Calculations on $\mathrm{Sb_{Te}}$ in ordered CdS$_{0.4}$Se$_{0.4}$Te$_{0.2}$ (space group Cm) (1 in 4) with optB88-vdW (remark: doubtful: it includes the strain energy of another functional's geometry) yield an energy of substitution of 1.50 eV.